Q: What does DFT-PBEsol give for RbK2Tl3I6 (space group C2/m)?
A: The heat of formation is -1.18 eV atom⁻¹.

Task: estimate the DFT-r2SCAN result for Ca2PdAu3In2 (space group P3m1).
Answer: average DOS within approximately ±0.2 eV of the Fermi level 0.454 states/eV per atom, G_VRH 28.33 GPa, polycrystalline Young's modulus (Hill) 75.82 GPa, elastic stiffness coefficient c11 127.7 GPa, elastic stiffness coefficient c12 75.44 GPa and elastic stiffness coefficient c13 50.41 GPa

Task: estimate the TM result for Zr5Se4 (space group I4/m, #87).
Answer: theoretical bandgap energy 0.00 eV

Task: estimate the HSE06+D3(BJ) result for In2Sr3O4Te2 (space group R-3m, #166) (at 4.5 GPa) (remark: doubtful: it relaxed to a cell whose proportions differ from the given one's by over 8%).
Answer: volume 18.2 A^3/atom